Simulation summary

Calculations on a (100) slab of tetragonal Ga2Ni2Sr (P4/nmm, No. 129) (6.3 Å film) with OFR2 yield a work function φ of 3.48 eV.

With hybrid DFT (HSE06), we obtain for a (001) slab of monoclinic In9Rh2 (P2_1/c, No. 14) (14.5 Å film) (remark: doubtful: it includes the strain energy of another functional's geometry) a surface energy γ of 0.81 J m⁻².

With HISS, we obtain for tetragonal Pt3Rh2 (I4/mmm, No. 139) a density of states N(E) averaged over approximately E_F ± 0.2 eV of 1.152 states/eV per atom.

With DFT (PBEsol), we obtain for a neutral Hf-on-Ga antisite (12-fold site) in Hf3Co2Ga4 (P3) (27-atom cell) a density of states N(E) averaged over approximately E_F ± 0.4 eV of 0.499 states/eV per atom.

With r2SCAN0, we obtain for CrVP2O8F2 (P-1) a calculated HOMO-LUMO gap of 2.069 eV and a maximum site-projected spin moment of 2.550 μB.

Calculations on a (11-20) slab of rhombohedral ordered Hg0.6Zn0.4Te (R3m, No. 160) (6.7 Å film) with N12 yield an ionisation energy of 4.83 eV.

With DFT (r2SCAN), we obtain for a neutral magnesium-on-indium antisite in orthorhombic In2Mg5Sr (Immm, No. 71) (24-atom cell) a density of states N(E) averaged over approximately E_F ± 0.4 eV of 0.379 states/eV per atom.

Calculations on a sulfur-on-oxygen substitution in cubic strontium indate (Fd-3m, No. 227) (1 in 16) with DFT (r2SCAN) yield an a-axis lattice constant of 9.522 angstrom, a doped-site bond distance d_avg, averaged over the 4 nearest neighbours of 2.635 angstrom and a lattice volume change on a per-atom basis of 1.630 %.

Calculations on orthorhombic SnPb2S3 (Imm2, No. 44) with hybrid DFT (HSE06) yield an E_form of -0.50 eV per atom.

Calculations on a (110) slab of monoclinic Ni4Pd3Co2 (C2/m, No. 12) (10.2 Å film) with hybrid DFT (HSE06) (remark: doubtful: it includes the strain energy of another functional's geometry) yield a surface energy γ of 1.43 J m⁻².

With r2SCAN+SOC, we obtain for Ag2AsSe3 (Imm2) a density of states N(E) averaged over approximately E_F ± 0.2 eV of 0.413 states/eV per atom.

Calculations on Ba5SnS6 (C2/m) with DFT (PBEsol) yield a cell volume per atom of 30.4 Å³/atom.

Calculations on a (11-20) slab of rhombohedral ordered Sn0.25Ge0.75S0.5Se0.5 (R3m, No. 160) (7.8 Å film) with hybrid DFT (HSE06) yield a calculated minimum direct energy gap of 1.342 eV.

With DFT (PBEsol), we obtain for trigonal RhBaTeO6 (P312, No. 149) a bulk modulus of 98 GPa.

With hybrid DFT (HSE06), we obtain for monoclinic SnHfSr2Ba2S8 (Pm, No. 6) (remark: doubtful: the cell and its end members may not have kept one structure) an excess enthalpy over a mechanical mixture of P21/m BaSrSnS4 and P21/m BaSrHfS4 of 0.451 meV/atom.

With PBEsol+DMFT, we obtain for tetragonal Ni6TiGe (P4/mmm, No. 123) a long-time d-shell moment in the paramagnet (maximum over sites) of 0.056 μB and a largest instantaneous d-electron local moment of 1.600 μB.

With PET-OMat-S (machine-learned potential), we obtain for an aluminum-on-gallium substitution (site 2 of 3) in orthorhombic Ga4AuPt3Sr2 (C222, No. 21) (1 in 12) a ΔE_sub of -0.30 eV.

Calculations on a (001) slab of monoclinic SnPd6Mg5 (P2/m, No. 10) (19.9 Å film) with HSE03 yield a density of states N(E) averaged over approximately E_F ± 0.2 eV of 0.351 states/eV per atom.

With HSE06+D3, we obtain for trigonal beryllium sulfide (P-3m1, No. 164) an a-axis lattice constant of 3.442 angstrom, a unit cell dimension c of 6.140 angstrom, a density of 2.165 g/cm3, an average nearest-neighbor distance of 2.075 angstrom and an average bond length from S to its 4 closest atoms of 2.102 angstrom. As measured, BeS (ZnS type, F-43m) has a density of 2.36 g/cm³.

Calculations on Nb substituting for Si in Ta2Si (I4/mcm) (1 in 8) with DFT (r2SCAN) yield a ΔE_sub of 4.10 eV.

Calculations on a (100) slab of orthorhombic AlGa2Sb3 (Cmc2_1, No. 36) (13.0 Å film) with hybrid DFT (HSE06) yield a surface energy γ of 0.45 J m⁻².

Calculations on a (110) slab of cubic AlCo2Mo (Fm-3m, No. 225) (10.3 Å film) with hybrid DFT (HSE06) (remark: doubtful) yield a work function φ of 4.92 eV.

Calculations on Zr substituting for Fe in FeSi2 (P4/mmm) (1 in 8) with DFT (PBEsol) yield an a-axis lattice constant of 2.745 angstrom, a unit cell dimension c of 5.187 angstrom, a doped-site bond distance d_avg, averaged over the 8 nearest neighbours of 2.583 angstrom and a lattice volume change on a per-atom basis of 6.900 %.

With mBEEF, we obtain for a silicon-on-arsenic substitution (site 3 of 4) in tetragonal Ni3Zr2Hf2As8 (P-4m2, No. 115) (12.5% Si) a density of states N(E) averaged over approximately E_F ± 0.4 eV of 0.456 states/eV per atom.

Calculations on a neutral missing palladium atom (6-fold site) in monoclinic AgPdO2 (P2/m, No. 10) (24-atom cell, from the pure elements) with r2SCAN+rVV10 (remark: doubtful: it includes the strain energy of another functional's geometry) yield a formation energy E_f of 4.51 eV.

Calculations on a (010) slab of orthorhombic Ru2Cr (Pnma, No. 62) (6.0 Å film) with DFT (r2SCAN) (remark: doubtful) yield a work function φ of 4.70 eV.

Calculations on tetragonal Ga2ZnCuLa (I-4m2, No. 119) with PET-MAD-S 1.6 (machine-learned potential) yield a C44 of 42.86 GPa, a ν_H of 0.290, a polycrystalline longitudinal sound velocity of 4.266 km s⁻¹, an aggregate shear-wave velocity V_S of 2.321 km s⁻¹ and an elastic Debye temperature θ_D of 290.4 K.

With DFT (r2SCAN), we obtain for an aluminum-on-indium substitution in tetragonal In2Ni4Sr (I4/mcm, No. 140) (1 in 8) a ΔE_sub of -0.52 eV.

With DFT (r2SCAN), we obtain for a (100) slab of monoclinic Ni2PtFe6 (C2/m, No. 12) (10.5 Å film) a net magnetic moment μ of 2.16 Bohr magnetons per atom.

With PBEsol+D3, we obtain for a (100) slab of tetragonal BiSrLi (P4/nmm, No. 129) (7.2 Å film) an ionisation energy of 3.08 eV.

Calculations on a neutral polonium-on-magnesium antisite in tetragonal In2MgPo4 (I-4, No. 82) (35-atom cell, from the pure elements) with hybrid DFT (HSE06) (remark: doubtful: it includes the strain energy of another functional's geometry) yield a formation energy E_f of 3.43 eV.

With DFT (r2SCAN), we obtain for IrCoRhAl4 (Amm2) a density of states N(E) averaged over approximately E_F ± 0.4 eV of 0.385 states/eV per atom.